Simulation summary

HISS run on O at an interstitial site in amorphous InGaZnO4 formed by cooling at 270 K/ps, at a site where it rests at charge 0 as a peroxide ion, with O bonded to Ga at 2.05 Å, and O bonded to Zn at 1.98 Å, In at 2.28 Å, In at 2.29 Å (remark: a learned potential made the glass; not checked against measurements, and a related check on crystals missed; one site in one model; includes a lasting rearrangement of the glass) finished: E_CBM - E(0/2-) = 1.70 eV, E(0/2-) - E_VBM = 1.72 eV